First-principles data

We ran MACE-MPA-0 (machine-learned potential) on hexagonal CsPdBr3 in P63/mmc and found that its second-order elastic constant C44 is 1.51 GPa, its νH is 0.353, its longitudinal sound velocity vl (polycrystalline) is 1.952 km s⁻¹, its S-wave velocity of the polycrystalline material is 0.929 km s⁻¹ and its Debye temperature derived from elastic moduli is 96.65 K.